First-principles data

gas-phase formation of Al(SiHCl2)(CH3)2 and H2 from AlH(CH3)2 and SiH2Cl2 by silylation by ωB97X-D3(BJ) → reaction entropy at 298 K and 1 bar -22.7 J/(mol K), zero-point contribution to the reaction enthalpy -10.3 kJ/mol
gas-phase reaction Al(CH3CH(CH3)O)(CH3)2 + SiH3NHSiH3 → Al(N(SiH3)2)(CH3)2 + CH3CH(CH3)OH, second reactant: a molecular model of an imide bridge; surface modeled: silicon nitride by ωB97X-D3(BJ) → reaction entropy at 298 K and 1 bar -14.4 J/(mol K), zero-point contribution to the reaction enthalpy 2.7 kJ/mol
bimolecular gas-phase exchange GaF3 + AlH3 → GaHF2 + AlH2F by ωB97X-D3(BJ) → reaction entropy at 298 K and 1 bar 19.0 J/(mol K), zero-point contribution to the reaction enthalpy 3.8 kJ/mol
bimolecular gas-phase exchange Pt(CH2CHCH2)2 + Al(CH3)3 → Pt(CH2CHCH2)(CH3) + Al(CH2CHCH2)(CH3)2 by ωB97X-D3(BJ) → reaction entropy at 298 K and 1 bar 35.4 J/(mol K), zero-point contribution to the reaction enthalpy -0.5 kJ/mol
abstraction InCl3(g) + CH3(g) → InCl2(g) + CH3Cl(g) by ωB97X-D3(BJ) → reaction entropy at 298 K and 1 bar 14.2 J/(mol K), zero-point contribution to the reaction enthalpy 17.9 kJ/mol
bimolecular gas-phase exchange MoO2Br2 + AlH(CH3)2 → MoH(O)2Br + Al(CH3)2Br by ωB97X-D3(BJ) → reaction entropy at 298 K and 1 bar 9.5 J/(mol K), zero-point contribution to the reaction enthalpy 3.1 kJ/mol
the gas-phase ligand exchange Pt(CH3)2(CO)2 + BH3 → PtH(CH3)(CO)2 + BH2CH3 by ωB97X-D3(BJ) → reaction entropy at 298 K and 1 bar 26.2 J/(mol K), zero-point contribution to the reaction enthalpy 1.8 kJ/mol
gas-phase reaction MoOF4 + Si(CH3)(OSiH3)3 → MoO(CH3)F3 + SiF(OSiH3)3, second reactant: a molecular model of a methyl; surface modeled: a low-k organosilicate by ωB97X-D3(BJ) → reaction entropy at 298 K and 1 bar 18.9 J/(mol K), zero-point contribution to the reaction enthalpy -0.7 kJ/mol
gas-phase insertion Si(CH3)3(N(CH3)2) + SiF2 → CH3N(CH3)Si(CH3)2SiF2CH3 by ωB97X-D3(BJ) → reaction entropy at 298 K and 1 bar -165.3 J/(mol K), zero-point contribution to the reaction enthalpy 7.0 kJ/mol
gas-phase formation of RhCl2I and HCl from RhCl3 and HI by protonolysis by ωB97X-D3(BJ) (remark: a ground state's spin is unsure) → reaction entropy at 298 K and 1 bar 10.5 J/(mol K), zero-point contribution to the reaction enthalpy 1.8 kJ/mol
gas-phase reaction HfCp2Cl2 + Si(OH)(NH2)3 → Hf(OSi(NH2)3)Cp2Cl + HCl, second reactant: a molecular model of a silanol on nitride; surface modeled: silicon nitride by ωB97X-D3(BJ) → reaction entropy at 298 K and 1 bar -44.7 J/(mol K), zero-point contribution to the reaction enthalpy -10.5 kJ/mol
gas-phase silylation reaction Ta(N(CH3)2)5 + SiH4 → Ta(N(CH3)2)4(SiH3) + HN(CH3)2 by ωB97X-D3(BJ) → reaction entropy at 298 K and 1 bar 46.0 J/(mol K), zero-point contribution to the reaction enthalpy 10.2 kJ/mol
bimolecular gas-phase exchange SiBr4 + Zn(C2H5)2 → SiBr3CH2CH3 + Zn(C2H5)Br by ωB97X-D3(BJ) → reaction entropy at 298 K and 1 bar 9.0 J/(mol K), zero-point contribution to the reaction enthalpy 4.6 kJ/mol
gas-phase reaction between MoO2Cl2 and SiH2Cl2 yielding the addition product MoO(SiH2ClO)Cl3 by ωB97X-D3(BJ) → reaction entropy at 298 K and 1 bar -167.2 J/(mol K), zero-point contribution to the reaction enthalpy 4.3 kJ/mol
gas-phase reaction Ru(chd)(CO)2 + SiH3NHSiH3 → RuH(N(SiH3)2)(chd)(CO)2, second reactant: a molecular model of an imide bridge; surface modeled: silicon nitride; chd: 1,3-cyclohexadiene by ωB97X-D3(BJ) (remark: the new group bends back onto the metal, which a surface may not allow; a species has a lower, rearranged form) → reaction entropy at 298 K and 1 bar -197.2 J/(mol K), zero-point contribution to the reaction enthalpy 0.2 kJ/mol
the gas-phase reaction Si(CH3)3(NHSi(CH3)3) + SiH(OSiH3)3 → SiH(CH3)3 + Si(CH3)3(NHSi(OSiH3)3), second reactant: a molecular model of a hydride; surface modeled: silica by ωB97X-D3(BJ) → reaction entropy at 298 K and 1 bar -7.6 J/(mol K), zero-point contribution to the reaction enthalpy -0.6 kJ/mol
the gas-phase ligand exchange SiCl(CH3)3 + Si2H6 → SiH(CH3)3 + SiH3SiH2Cl by ωB97X-D3(BJ) → reaction entropy at 298 K and 1 bar 16.6 J/(mol K), zero-point contribution to the reaction enthalpy 2.3 kJ/mol
bimolecular gas-phase exchange RhCl(PF3)2 + Zn(C2H5)2 → Rh(C2H5)(PF3)2 + Zn(C2H5)Cl by ωB97X-D3(BJ) → reaction entropy at 298 K and 1 bar -18.6 J/(mol K), zero-point contribution to the reaction enthalpy -0.8 kJ/mol
bimolecular gas-phase exchange IrF6 + AlCl3 → IrClF5 + AlCl2F by ωB97X-D3(BJ) → reaction entropy at 298 K and 1 bar 24.5 J/(mol K), zero-point contribution to the reaction enthalpy -0.9 kJ/mol
gas-phase ligand exchange MoH2Cp2 + Al(CH3)2Cl → MoHCp2Cl + AlH(CH3)2 by ωB97X-D3(BJ) → reaction entropy at 298 K and 1 bar 2.0 J/(mol K), zero-point contribution to the reaction enthalpy -2.7 kJ/mol
the gas-phase abstraction WCl6 + CH3 → WCl5 + CH3Cl by ωB97X-D3(BJ) → reaction entropy at 298 K and 1 bar 30.0 J/(mol K), zero-point contribution to the reaction enthalpy 17.7 kJ/mol
abstraction RhCl(CO)2(g) + SiCl3(g) → Rh(CO)2(g) + SiCl4(g) by ωB97X-D3(BJ) → reaction entropy at 298 K and 1 bar -30.1 J/(mol K), zero-point contribution to the reaction enthalpy -1.2 kJ/mol
gas-phase formation of Mo(SiH3)Br3 and SiH3Br from MoBr4 and Si2H6 by silylation by ωB97X-D3(BJ) → reaction entropy at 298 K and 1 bar 13.7 J/(mol K), zero-point contribution to the reaction enthalpy 2.6 kJ/mol
the gas-phase oxidative addition CuCl + H2O → CuH(OH)Cl by ωB97X-D3(BJ) (remark: a species has a lower, rearranged form; a species is a high-lying triplet, not what would really form) → reaction entropy at 298 K and 1 bar -98.0 J/(mol K), zero-point contribution to the reaction enthalpy -12.0 kJ/mol
bimolecular gas-phase exchange WOCl4 + AlI3 → WOCl3I + AlClI2 by ωB97X-D3(BJ) → reaction entropy at 298 K and 1 bar 23.3 J/(mol K), zero-point contribution to the reaction enthalpy -0.3 kJ/mol
gas-phase oxidative addition Ir(EtCp) + CH3OH → IrH(CH3O)(EtCp) by ωB97X-D3(BJ) → reaction entropy at 298 K and 1 bar -186.4 J/(mol K), zero-point contribution to the reaction enthalpy 2.7 kJ/mol
gas-phase formation of SiH3I and HN(CH3)2 from SiH3N(CH3)2 and HI by protonolysis by ωB97X-D3(BJ) → reaction entropy at 298 K and 1 bar 8.5 J/(mol K), zero-point contribution to the reaction enthalpy 13.6 kJ/mol
gas-phase reaction HfCl4 + SiF(OH)(OSiH3)2 → Hf(OSiF(OSiH3)2)Cl3 + HCl, second reactant: a molecular model of a silanol beside a fluoride; surface modeled: silica by ωB97X-D3(BJ) → reaction entropy at 298 K and 1 bar -52.0 J/(mol K), zero-point contribution to the reaction enthalpy -7.4 kJ/mol
bimolecular gas-phase exchange B(CH3)3 + AlCl3 → BCl(CH3)2 + Al(CH3)Cl2 by ωB97X-D3(BJ) → reaction entropy at 298 K and 1 bar 25.4 J/(mol K), zero-point contribution to the reaction enthalpy -1.7 kJ/mol
gas-phase abstraction Co(tmeda)Cl2 + CH3 → Co(tmeda)Cl + CH3Cl, tmeda: tetramethylethylenediamine by ωB97X-D3(BJ) → reaction entropy at 298 K and 1 bar 17.8 J/(mol K), zero-point contribution to the reaction enthalpy 14.4 kJ/mol
gas-phase reaction between WO2Cl2 and NH3 yielding the addition product W(NH2O)(OH)Cl2 by ωB97X-D3(BJ) → reaction entropy at 298 K and 1 bar -128.3 J/(mol K), zero-point contribution to the reaction enthalpy 12.0 kJ/mol
the gas-phase reaction SiCl3(CH2CH2CH3) + Si(OCH3)(OSiH3)3 → SiCl2(OCH3)(CH2CH2CH3) + SiCl(OSiH3)3, second reactant: a molecular model of a methoxy group; surface modeled: silica by ωB97X-D3(BJ) → reaction entropy at 298 K and 1 bar 2.4 J/(mol K), zero-point contribution to the reaction enthalpy 0.2 kJ/mol